Simulation summary

| formula | space group | system | method | remark | result |
|---|---|---|---|---|---|
| hexagonal zinc metatitanate(10-11) surface | - | 8.4 Å film | PBE | doubtful: it includes the strain energy of another functional's geometry | surface energy per unit area 0.98 J m⁻² |
| KNi2Se2 | I4/mmm | (100) surface, 7.8 Å film | BLYP | - | work function 3.55 eV |
| Al2Ga2P3Cl3 | - | thin film exposing the (100) face, about 10 Å thick (on the ordered crystal's own axes), with Sb for the outermost P | HSE06@PBE | - | computed smallest direct gap 2.031 eV |
| BiHg3SbS2Cl8 | Cm, no. 8 | - | rVV10 | - | bulk elastic modulus 30 GPa |
| Hf5Ge3 | P63/mcm, no. 193 | aluminum-for-germanium substitution (Al_Ge), 8.33% Al | PBE | - | unit-cell parameter a 8.008 Å; c-axis length 5.578 Å; doped-site bond distance d_avg, averaged over the 11 nearest neighbours 2.936 Å; change in average atomic volume 0.376 % |
| ZrHfS2Se2 | Cm, no. 8 | nanosheet, 2 layers | PBE | - | ionisation energy 5.71 eV |
| ReW2NbS8 | Pmm2, no. 25 | molybdenum-for-tungsten substitution (Mo_W) (site 2 of 2), 1 in 4 | GFN1-xTB (tight binding) | doubtful: it relaxed to a cell whose proportions differ from the given one's by over 8% | DOS within ~0.4 eV of EF 0.485 states/eV per atom |
| MgGeN2 | R3m | (11-20) surface, 4.8 Å film | PBE | - | E_vac − E_CBM 4.45 eV |
| Zn3MgS2Se2 | P3m1, no. 156 | cadmium-for-zinc substitution (Cd_Zn) (next to 4 Se), 1 in 12 | MACE-MPA-0+D3(BJ) (machine-learned potential) | - | substitution energy 0.42 eV |
| Zn2Ca2S3Se(11-20) surface | P3m1, no. 156 | 4.2 Å film | PBE | - | ionisation energy 5.58 eV |
| SnMn3(0001) surface | P63/mmc, no. 194 | 6.4 Å film | PBE | - | magnetic moment 1.55 μ_B/atom |
| Zn3Hg2S2Se3 | Cm, no. 8 | aluminum-for-mercury substitution (Al_Hg) (next to 3 S and 1 Se), 1 in 6 | PBEsol | doubtful: the moment doesn't fit the electron count, so bands are partly filled on this k-mesh | net spin magnetization integrated over the cell 0.552 μ_B; largest atomic spin magnetic moment 0.046 μ_B |
| AlSc2Y2N5 | Cm, no. 8 | - | PBE | - | enthalpy of formation -1.56 eV atom⁻¹ |
| indium oxide | R3m, no. 160 | neutral vacant oxygen site (Va_O) (site 2 of 3), 35-atom cell | r²SCAN | - | average outward breathing displacement of the defect's nearest neighbours -0.075 Å; displacement d_max of the most displaced host atom 0.838 Å |
| wurtzite indium nitride(10-10) surface | - | 12.3 Å film | PBEsol | - | surface energy per unit area 1.37 J m⁻² |
| LiNaB2O4 | Pc, no. 7 | - | SevenNet-l3i5 (machine-learned potential) | - | enthalpy of formation -2.29 eV atom⁻¹ |
| Hf2GeSiO8 | C2/m | - | PBE | - | density 7.514 g/cm3; mean nearest-neighbour distance 1.884 Å; unit-cell parameter a 9.237 Å; b-axis lattice constant 6.047 Å; c-axis length 4.636 Å; lattice parameter β (conventional cell) 91.32 deg |
| Ga3InC3 | P-6m2, no. 187 | - | PET-OMat-S (machine-learned potential) | - | wavenumber of the lowest-lying optical phonon at the Brillouin zone centre (negative if imaginary) 76.73 1/cm |
| Ga2NiSe4 | I-42m, no. 121 | - | PBE | - | DOS within ~0.2 eV of EF 0.605 states/eV per atom; spin polarisation near the Fermi level -65.44 %; largest atomic spin magnetic moment 1.076 μ_B |
| Hf3S3TeSe2 | - | sheet | PBEsol | - | ionisation energy 5.44 eV |
| NiCoHfSi2(010) surface | C2/m, no. 12 | 7.4 Å film | PBEsol | - | work function 4.72 eV |
| Sn2GeSSe5 | Cm, no. 8 | nanosheet, 1 layer | HSE06@PBE | - | computed smallest direct gap 1.196 eV |
| indium monotelluride | R3m, no. 160 | nanosheet, 3 layers | LDA | - | cleavage energy Ecl 0.17 J m⁻² |
| TiZrGe2Si2 | C2, no. 5 | - | PBE | - | DOS within ~0.4 eV of EF 0.361 states/eV per atom |